DFT results

With HSE06@PBE, we obtain for a sheet of Sn3Se5S (+2% biaxial strain in its plane) a computed lowest direct band-gap energy E_dir of 1.909 eV.